α-cristobalite SiO2(101) with 4.9 single silanols per nm², band of the antisymmetric Ir-C stretch of CH bonded to two C and Ir (mixed with the skeletal bend at CH bonded to two C and Ir; rock of CH2 bonded to two C; the higher in wavenumber of 2 such; 2 modes per cell) at the reacting site after the step O-H* + Ir(EtCp)(cod) → O-Ir(cod)* + EtCpH (cod = 1,5-cyclooctadiene), 1.6 nm² cell by r²SCAN+rVV10 (remark: the product may have lower forms) -> mean length of the stretching bonds 2.070 Å, Cartesian force constant between the bond's two atoms (along the bond) 9.8 eV/Å², share of the named motion in the band 38 %